When the band of the skeletal bend at C bonded to four Si (mixed with the motion of the slab's own bonds; one mode per cell) at the reacting site after the step Si2H6(g) → Si2H5* + H* (at the two atoms of one dimer (bare Si and bare C)) on clean (2 × 1) Si(001) surface (in-plane cell area of 2.4 nm²) is calculated with rev-vdW-DF2 (remark: the product may have lower forms), the harmonic wavenumber is 575 cm-1.
We ran r²SCAN ΔSCF on r²SCAN+rVV10 geometries on a Hf atom (bonded to 4 Br) of gaseous hafnium tetrabromide (HfBr4) (isolated gas-phase molecule) (remark: its lab check passed, but lacked some of these elements; less sure for a transition metal in a compound) and found that its core-level Hf 4f7/2 binding-energy shift (relative to Hf bonded to 4 Cl in gaseous HfCl4) is -0.39 eV, its initial-state part of the Hf 4f7/2 shift (relative to Hf bonded to 4 Cl in gaseous HfCl4) is 0.02 eV and its final-state (screening) part of the Hf 4f7/2 shift (relative to Hf bonded to 4 Cl in gaseous HfCl4) is -0.41 eV.
When the reaction Ru(dmbd)(CO)3 → RuC9H10O3* (in which its C bonds to the surface's O; Ru(dmbd)(CO)3 = tricarbonyl(2,3-dimethylbutadiene)ruthenium) on hydroxylated monoclinic ZrO2(-111), with 4.5 bridging OH per nm² (1.33 nm² cell, gas at 10 Pa) is calculated with transition-state theory on rev-vdW-DF2//r²SCAN+rVV10 (remark: this method missed its lab check on sticking probabilities; with estimated vibrations), the Arrhenius activation energy of the reaction from the adsorbed state (250 °C) is 0.94 eV, the log10 of the rate constant of the reaction from the adsorbed state in s⁻¹ (250 °C) is 1.7, the log10 of the reverse rate constant in s⁻¹ (250 °C) is 6.4 and the log10 of the forward rate per site in s⁻¹, ignoring the reverse reaction (250 °C) is -6.0.
We ran unimolecular rate theory on CCSD(T)//PBE0-D3(BJ) on gaseous Al(iPr-amd)Cl2 (10 Pa in 100 Pa of N2, iPr-amd: N,N'-diisopropylacetamidinate) (remark: the same calculation in ωB97M-V missed its lab check on main-group rates) and found that its log10 of an upper bound on the total one-step unimolecular decomposition rate in s⁻¹ (100 °C) is -22.4, its log10 of an upper bound on the total one-step unimolecular decomposition rate in s⁻¹ (200 °C) is -13.8, its log10 of an upper bound on the total one-step unimolecular decomposition rate in s⁻¹ (300 °C) is -7.8, its log10 of an upper bound on the total one-step unimolecular decomposition rate in s⁻¹ (400 °C) is -3.6 and its temperature at which an upper bound on the total one-step unimolecular decomposition rate reaches 0.01 s⁻¹ is 450 °C.
We ran ωB97M-V//ωB97X-D3(BJ) on the gas-phase dissociation SiH2(OH)2⁺ → SiH2(OH) + OH⁺ (remark: not checked against measurements) and found that its dissociation energy at 0 K is 8.03 eV.
We ran optB88-vdW//rev-vdW-DF2 on the bond scission of adsorbed AlHCl2 that gives AlHCl* and Cl* on tungsten (110) (remark: this method puts whole depositions too far uphill) and found that its reaction energy (each species adsorbed separately) is -0.31 eV.
When an ordered monolayer of the sulfonic acid C18H38O3S (R-SO3H → RSO3* + ½ H2, R = octadecyl) on bare Ru(0001) (4.54 molecules per nm², 2 per cell) is calculated with rev-vdW-DF2 (remark: this kind of calculation missed its lab check; such tilts were far too large), the mean tilt of the tails from the surface normal is 39.5 degrees.
When the gas-phase dissociation TaCl(OMe)⁺ → TaCl⁺ + OCH3 is calculated with ωB97M-V//ωB97X-D3(BJ) (remark: not checked against measurements), the dissociation energy at 0 K is 5.66 eV.
We ran optB88-vdW//rev-vdW-DF2 on SiFI3* dissociation to SiFI2* + I* on Si-terminated IrSi(011) (cell axes ordered b < a < c) (remark: not checked against measurements) and found that its reaction energy (each species adsorbed separately) is -1.81 eV.
We ran optB88-vdW//rev-vdW-DF2 on the reaction Ru(acac)3* → Ru(CH3C(O)CC(CH3)O)(acac)2* + H* on Ru/Si-terminated CsCl-type RuSi(110) (acac: acetylacetonate) (remark: the same calculation in rev-vdW-DF2 missed its lab check; the barrier may be too low, as DFT didn't follow the whole path) and found that its activation barrier from the adsorbed reactant is 0.88 eV and its energy of the transition state relative to the gas-phase reactant is -0.44 eV.
When the reaction 1/2 F2(g) → F(surface) on F/Mo(100) with 20.2 F atoms nm⁻² adsorbed on the originally clean surface (surface area of 0.79 nm² per cell) is calculated with RPBE//r²SCAN+rVV10 (remark: r2SCAN+rVV10 missed its lab check; a rebuilt layer, which a real surface needn't reach; r2SCAN+rVV10's magnetism here may be an artefact), the mean reaction energy (from zero up to this coverage) is -3.34 eV and the mean reaction energy (from 15.2 per nm² up to this coverage) is -2.71 eV.
When the gas-phase silylation Ir(EtCp)(chd) + SiH4 → Ir(SiH3)(chd) + EtCpH (EtCpH: 1-ethylcyclopentadiene, chd: 1,3-cyclohexadiene) is calculated with transition-state theory with Eckart tunneling on PW6B95-D3(BJ)//ωB97X-D3(BJ) (remark: not checked against measurements; in ωB97M-V at 300 °C it's limited by the products' separation, so only an upper bound; part of the path wasn't followed, so the barrier may be higher), the log10 of the rate constant in cm³ molecule⁻¹ s⁻¹ (100 °C, high-pressure limit) is -35.7, the log10 of the rate constant in cm³ molecule⁻¹ s⁻¹ (200 °C, high-pressure limit) is -29.4, the log10 of the rate constant in cm³ molecule⁻¹ s⁻¹ (300 °C, high-pressure limit) is -25.4 and the log10 of the rate constant in cm³ molecule⁻¹ s⁻¹ (400 °C, high-pressure limit) is -22.7.
When the reaction SiH2* → Si* + H2(g) (elimination from an adsorbed fragment; the group's H leaves with one of its own H atoms) bridging the two atoms of one dimer (Ge and Ge) on otherwise H-covered Ge(001) with a (2×1) reconstruction (A = 2.56 nm² per surface cell) is calculated with RPBE//r²SCAN+rVV10 (remark: not checked against measurements), the reaction energy (to the separated products) is 1.10 eV, the reaction energy (to the adsorbed products, before desorption) is 1.12 eV and the desorption energy of the gaseous product is -0.02 eV.
We ran ωB97M-V//ωB97X-D3(BJ) on the gas-phase electron-impact dissociative ionization CF3OCHF2 + e⁻ → F⁺ + CF3OCHF + 2e⁻ (parent molecule: difluoromethyl trifluoromethyl ether) and found that its thermochemical threshold energy at 0 K is 22.73 eV.
We ran RPBE//r²SCAN+rVV10 on the reaction H* + H* → H2(g) (recombinative desorption) at neighbouring atoms of two dimers in one row (Ge-H and Ge-H) on otherwise clean Ge(001)-2×1, with one As atom as the first atom's partner in its dimer (2.56 nm² cell) (remark: not checked against measurements) and found that its reaction energy (to the separated products) is 0.76 eV, its reaction energy (to the adsorbed products, before desorption) is 0.79 eV and its desorption energy of the gaseous product is -0.03 eV.
We ran r²SCAN+rVV10//rev-vdW-DF2 on the reaction NH3* + F* → NH2* + HF* on Al-terminated Al3Ti(110) (remark: the same calculation in rev-vdW-DF2 missed its lab check; a lower minimum lies just before the saddle) and found that its activation barrier from the separately adsorbed reactants is 1.59 eV.
We ran rev-vdW-DF2 on the reaction Al(C2H5)(acac)* → Al(acac)* + C2H5* on Al-terminated RuAl(100) (acac: acetylacetonate) (remark: this method missed its lab check) and found that its activation barrier from the adsorbed reactant is 1.53 eV.
When nitrogen on the gallium site (N_Ga) in GaN (q = 0, C3v) is calculated with PBEsol at r²SCAN's lattice (remark: the structure may be metastable in r2SCAN; further local modes may be missing; may depend on the cell's size and k-points), the mean distance from N to 3 N neighbours (for the defect's N) is 1.521 Å.
When the gas-phase reaction [CoBr2]2 → 2 CoBr2 is calculated with a collision-limit estimate on PBE0-D3(BJ) (remark: not checked against measurements; a ground state's spin is unsure), the log10 of an upper bound on the high-pressure rate constant in s⁻¹ (200 °C) is 3.4, the log10 of an upper bound on the high-pressure rate constant in s⁻¹ (300 °C) is 5.9 and the log10 of an upper bound on the high-pressure rate constant in s⁻¹ (400 °C) is 7.7.
When a Cl atom (in Cl3Si; bonded to Si; accepting an H bond from O; one of 3 alike) of reacted SiCl4 (split into Cl3Si (on O) and Cl (on Si)) on dried non-crystalline SiO2 with strained, surface-exposed Si and free OH at an areal density of 1.4 nm⁻² (adsorbed at an areal density of 0.69/nm²) is calculated with r²SCAN ΔSCF on r²SCAN+rVV10 geometries (remark: not checked against measurements; one small patch, and a learned potential made the glass; the surface is metastable, as it has a lower form; other products may be lower), the core-level Cl 2p3/2 binding-energy shift (relative to Cl bonded to Si in gaseous SiCl4) is -0.56 eV, the initial-state part of the Cl 2p3/2 shift (relative to Cl bonded to Si in gaseous SiCl4) is 0.11 eV and the final-state (screening) part of the Cl 2p3/2 shift (relative to Cl bonded to Si in gaseous SiCl4) is -0.67 eV.
We ran r2SCAN on Si at an Ru site in a-Ru37Ta37N26 (mean across local environments, one per site) (remark: not checked against measurements; a learned potential made the glass; only 1 site gave a value; sites were chosen for an easy hop of the host's atom) and found that its binding energy to a neighbouring Ru vacancy (positive if they attract) is 0.51 eV and its activation energy of the vacancy hop relative to Ru's own (barrier difference less binding) is -0.58 eV.
We ran ωB97M-V//ωB97X-D3(BJ) on gaseous CuCl(vtms) (name: chloro(vinyltrimethylsilane)copper) and found that its C 2p share of the extra electron's orbital in the relaxed anion is 72 %, its Cu 3d share of the extra electron's orbital in the relaxed anion is 9 %, its Cu 4s share of the extra electron's orbital in the relaxed anion is 4 %, its share of the extra electron's orbital in the relaxed anion that lies outside the free atoms' occupied shells is 7 % and its root-mean-square radius of the extra electron's orbital in the relaxed anion is 2.0 Å.
We ran r²SCAN ΔSCF on HSE06 geometries on a Hf atom (bonded to 6 O at 2.00 to 2.32 Å; 0.0 Å from the defect's centre; 2.0 Å into the amorphous HfO2 from the interface) at a regular Hf atom (as a self-trapping site) (charge -2; 2.0 Å into the amorphous HfO2 from the interface) in a stack of HfO2 on SiO2 (both amorphous) (remark: atoms' shifts narrowly missed their lab check; one small model of the interface; includes a wider rearrangement of the stack; the frozen core made Hf's shifts 21% too large in test molecules) and found that its core-level Hf 4f binding-energy shift (relative to the same atom without the defect) is -2.04 eV.
We ran r²SCAN with HSE06 band edges + a polaron self-interaction correction on F on O's site in B-Ta2O5 (space group C2/c) (on the 8f site with 2 Ta neighbours at a mean 1.92 Å) (remark: the host's gap is unsure; this method missed its lab check) and found that its transition level above valence band (+1/0) is 4.26 eV and its transition level below conduction band (+1/0) is 0.48 eV.